{"formula": "Ba2Mn2Sb2O", "sg": "P63/mmc, #194", "case": "lattice fixed to that of Ba2Mn2Bi2O", "xc": "DFT (PBE)", "electronic DOS in a window of about ±0.4 eV centered on the Fermi energy [states/eV per atom]": 0.369, "spin polarization P close to the Fermi level [%]": -23.18, "maximum local spin moment [μ_B]": 4.115}
{"formula": "Cd2SbBr", "sg": "P3m1, #156", "case": "P = 8 GPa", "xc": "PBE+D3(BJ)", "atomic volume [Å3/atom]": 24.8}
{"formula": "Au2Cu", "sg": "P-3m1, #164", "xc": "DFT (PBEsol)", "electronic DOS in a window of about ±0.2 eV centered on the Fermi energy [states/eV per atom]": 0.295, "avg. Fermi velocity vF [10⁵ m/s]": 11.17}
{"formula": "WTiV2O8", "sg": "P2/m, #10", "xc": "DFT (PBE)", "magnetic moment per atom [μ_B/atom]": 0.28}
{"formula": "TiO2", "sg": "P3121, #152", "case": "uniaxially strained by +1% along [0001]", "experiment": "unstrained TiO2 (anatase, I41/amd): electron mass = 1 m_e (smallest effective mass, slightly oxygen-deficient)", "xc": "GFN1-xTB (tight binding)", "electron band mass [m₀]": 2.08}
{"formula": "Cu2Ge", "sg": "P63/mmc, #194", "case": "P = 6 GPa", "xc": "DFT (PBEsol)", "electronic DOS in a window of about ±0.2 eV centered on the Fermi energy [states/eV per atom]": 0.278}
{"formula": "ordered In0.5Ga0.5S0.125Se0.875", "sg": "P3m1, #156", "case": "P = 2 GPa", "xc": "PBE+D3(BJ)", "atomic volume [Å3/atom]": 24.9}
{"formula": "ordered Hf0.75Zr0.25O2", "sg": "P-42m, #111", "case": "+2% biaxial strain in (001), no Poisson relaxation", "xc": "HSE06@PBE", "computed band gap [eV]": 6.07}
{"formula": "ordered PbGe0.5Sn0.5", "sg": "P3m1, #156", "xc": "DFT (PBE)", "E_form [eV/atom]": 0.22}
{"formula": "Sc2TaNbO8", "sg": "C2", "case": "on the lattice of Y2TaNbO8", "xc": "DFT (PBE)", "computed direct band gap [eV]": 3.450}
{"formula": "TiSi", "sg": "Cmmm", "case": "started as Cmmm", "xc": "TPSS", "electronic DOS in a window of about ±0.2 eV centered on the Fermi energy [states/eV per atom]": 0.553}
{"formula": "ordered Sr0.5Ca1.5ZnAs2", "sg": "Amm2, #38", "xc": "DFT (PBEsol)", "computed direct band gap [eV]": 0.217}
{"formula": "Nb6AlP", "sg": "Pm-3", "xc": "PET-OMAD-S (machine-learned potential)", "remark": "without LO-TO splitting", "highest optical phonon frequency at Γ [cm^-1]": 299}
{"formula": "W3Al", "sg": "Immm, #71", "xc": "PET-OMAD-S (machine-learned potential)", "atomic volume [Å3/atom]": 15.4}
{"formula": "Hg3S2Se", "sg": "I-4m2, #119", "xc": "PET-OMat-S (machine-learned potential)", "lowest zone-centre optic mode frequency (negative when imaginary) [cm^-1]": 23.66}
{"formula": "MnFePtNi5", "sg": "P4/mmm, #123", "xc": "MACE-MPA-0 (machine-learned potential)", "E_form [eV/atom]": -0.17}
{"formula": "CSi2", "sg": "P3m1, #156", "xc": "DFT (PBE)", "atomic volume [Å3/atom]": 12.6}
{"formula": "LaRu2P2", "sg": "I4/mmm, #139", "xc": "DFT (PBE)", "atomic volume [Å3/atom]": 17.8}
{"formula": "BiSb3S6", "case": "2D slab, +0.8% equibiaxial in-plane strain", "xc": "DFT-LDA", "conduction band minimum below the vacuum level [eV]": 5.45}
{"formula": "cubic BaSnO3", "case": "input space group Pmmm, No. 47", "xc": "DFT (PBEsol)", "E_form [eV/atom]": -2.26}
{"formula": "alpha-quartz SiO2", "xc": "DFT (PBEsol)", "lowest zone-centre optic mode frequency (negative when imaginary) [cm^-1]": 121.5}
{"formula": "KVF4", "sg": "Pmmn", "xc": "DFT (r2SCAN)", "magnetic moment per atom [μ_B/atom]": 0.00}
{"formula": "NiAl2", "sg": "I4/mmm, #139", "xc": "DFT (r2SCAN)", "lowest zone-centre optic mode frequency (negative when imaginary) [cm^-1]": 210.4}
{"formula": "Sc3BiO6", "sg": "R-3, #148", "case": "ordered, space group R3, 12% unlike pairs", "xc": "DFT (PBEsol)", "mass density [g/cm3]": 5.829, "average nearest-neighbor distance ⟨dNN⟩ [Å]": 2.086, "unit cell dimension a [Å]": 5.492, "lattice constant c [Å]": 28.78}
{"formula": "ordered Cd0.5Zn0.5Se0.5Te0.5", "sg": "R3m, #160", "case": "+1.5% strain along [1-100], no Poisson relaxation", "xc": "DFT (PBEsol)", "average nearest-neighbor distance ⟨dNN⟩ [Å]": 2.547, "shortest Cd–X distance (X in the first shell) [Å]": 2.652, "maximum first-shell bond length around cadmium [Å]": 2.814}
{"formula": "VNiGe2Si2", "sg": "F222, #22", "xc": "PW91", "electronic DOS in a window of about ±0.2 eV centered on the Fermi energy [states/eV per atom]": 0.810}
{"formula": "Be2SnSiN4", "sg": "Ama2", "xc": "vdW-DF", "remark": "doubtful", "electron band mass [m₀]": 0.43}
{"formula": "InAlO3", "sg": "Pm-3m, #221", "xc": "DFT (PBEsol)", "bulk elastic modulus [GPa]": 195}
{"formula": "Mn4CoP", "sg": "P4/mcc, #124", "xc": "MACE-MPA-0 (machine-learned potential)", "remark": "without LO-TO splitting", "highest optical phonon frequency at Γ [cm^-1]": 381}
{"formula": "Na10EuCd12", "sg": "I-43m, #217", "xc": "PBE+U", "maximum local spin moment [μ_B]": 6.760}
{"formula": "Sr3HfTi2O9", "sg": "P4/mmm, #123", "xc": "hybrid DFT (HSE06)", "computed direct band gap [eV]": 3.487}
{"formula": "TaWCN", "sg": "P3m1", "xc": "DFT-LDA", "electronic DOS in a window of about ±0.2 eV centered on the Fermi energy [states/eV per atom]": 0.102}